DFT results

layer of atomic F on the Al/Sc-terminated Al3Sc(111) surface, 10.3 F/nm² / RPBE on rescaled rev-vdW-DF2 geometries (remark: the same calculation in rev-vdW-DF2 missed its lab check on pure metals; metastable, as a structure with a displaced host atom lies lower) / mean adsorption energy per F atom (F taken from gaseous HF minus ½ H2, negative if exothermic) -1.45 eV
a layer of atomic F on the Cu(111) surface, 9.9 F atoms/nm² / RPBE on rescaled rev-vdW-DF2 geometries (remark: the same calculation in rev-vdW-DF2 missed its lab check on pure metals) / mean adsorption energy per F atom (F taken from gaseous HF minus ½ H2, negative if exothermic) 0.17 eV